Simulation summary

According to rev-vdW-DF2//r2SCAN+rVV10, the reaction O-H* + O-GeH3* → (O)2GeH2* + H2 (later ligand exchange; following O-H* + Ge2H6 → O-GeH3* + GeH4; the grafted Ge is bonded to one O of the surface; GeH3 = germyl) on amorphous SiO2 with 4.1×10¹⁴ OH/cm² (1.45 nm² surface cell) (remark: r2SCAN+rVV10 missed its lab check on barriers; may be largely strain; one patch of a glass that a learned potential made) has an activation barrier of 1.93 eV and a reverse activation energy from the adsorbed products of 1.59 eV.